DFT results

1. rhombohedral Ca2AsI in R-3m, spin-paired calculation: DFT (r2SCAN) shear elastic modulus 22 GPa, tensile modulus 53 GPa
2. orthorhombic PdPtAl in Pnma: DFT-PBE shear elastic modulus 54.2 GPa, tensile modulus 148 GPa
3. HfInB in P-6m2: DFT (r2SCAN) shear elastic modulus 65 GPa, tensile modulus 167 GPa
4. YRhPdP2 in I-4m2: DFT (r2SCAN) shear elastic modulus 35 GPa, tensile modulus 97 GPa
5. monoclinic K2Tl8Se5 in C2: r2SCAN+rVV10 shear elastic modulus 11 GPa, tensile modulus 27 GPa
6. hexagonal LuCu2 in P6/mmm: DFT-PBE shear elastic modulus 27.3 GPa, tensile modulus 74 GPa
7. ReO2 in Pbcn: DFT-PBE shear elastic modulus 156 GPa, tensile modulus 393 GPa
8. tetragonal Cs2CaTa2O7 in I4/mmm: r2SCAN+rVV10 shear elastic modulus 55 GPa, tensile modulus 135 GPa